Simulation summary

When RuCpEt(CO)2 adsorbed on Ru(0001), with a full layer of H in fcc hollows (undissociated, 0.99 molecules/nm²) is calculated with r2SCAN+rVV10, the smallest interatomic distance between non-bonded adsorbate H and surface Ru atoms is 2.62 Å.